{"formula": "W3Si5Ge", "sg": "C2", "xc": "GGA-PBEsol", "bulk modulus K [GPa]": 227}
{"formula": "CoNi3Cu2", "sg": "P3m1", "case": "(11-20) surface, 7.4 Å film", "xc": "r²SCAN", "WF [eV]": 4.29}
{"formula": "RhNiAl₂", "sg": "#123", "case": "substitutional Si on the Al site (site 1 of 2), on 1 of 12 sublattice sites", "xc": "GGA-PBEsol", "mean density of states in a window of roughly ±0.4 eV centred on EF [states/eV per atom]": 0.487}
{"formula": "HfSn₂S₄Se₂", "sg": "#12", "case": "2D form, layer number N = 1", "xc": "optB86b-vdW", "ionisation energy [eV]": 6.11}
{"formula": "Rh₅Zn", "case": "(101)-oriented slab, ~10 Å thick ({331} of the parent cubic lattice), outermost Rh replaced by Co", "xc": "GGA-PBEsol", "mean nearest-neighbour distance [Å]": 2.524, "thickness between the outermost atoms [Å]": 9.063, "distance from a substituted site to the nearest host atom in the film [Å]": 2.416}
{"formula": "Ga₅P₃Sb₂(010) surface", "sg": "#44", "case": "10.1-Å-thick slab", "xc": "GGA-PBEsol", "E_surf [J m⁻²]": 0.58}
{"formula": "Li₆TaNbO₈", "sg": "#2", "xc": "BLYP", "direction-averaged hole mass mh (harmonic mean) [m₀]": 1.297}
{"formula": "KLuO₂", "sg": "#166", "case": "neutral Lu on the K site, supercell of 28 atoms", "xc": "r²SCAN", "average nearest-neighbor outward relaxation at the defect site [Å]": -0.111, "largest host-atom relaxation distance [Å]": 0.113}
{"formula": "RbCaCl₃(100) surface", "sg": "#140", "case": "7.4-Å-thick slab", "xc": "HSE", "calculated band gap [eV]": 6.21}
{"formula": "LaIr₂Ga₂(100) surface", "sg": "#129", "case": "4.3-Å-thick slab", "xc": "r²SCAN", "mean nearest-neighbour distance [Å]": 2.536, "separation of the film's two opposite outermost atomic planes [Å]": 2.730, "shortest nearest-neighbor distance [Å]": 2.457}
{"formula": "PbSn2S2Se", "sg": "Cmc21", "case": "(110) surface, 11.3 Å film", "xc": "LDA", "remark": "doubtful: it includes the strain energy of another functional's geometry", "E_surf [J m⁻²]": 0.24}
{"formula": "InSbTe2", "sg": "P4/mmm", "case": "Pb substituting for Sb, 1 in 8", "xc": "rev-vdW-DF2", "calculated occupied-unoccupied gap [eV]": 0.000}